Computed values

At the r2SCAN+rVV10 level, a surface Al atom (bonded to 5 O; 1.5 Å below the adsorbate-free surface's top heavy atom) beside intact adsorbed hexafluoroacetylacetone (enol) on clean α-Al₂O₃(0001) surface (coverage 0.73 × 10¹⁴ cm⁻²) (remark: at best metastable, as a reacted form is lower; a bond of the surface opens) shows a smallest bond length d(Al–O) of 1.81 Å and a d_max(Al–O) of 1.88 Å.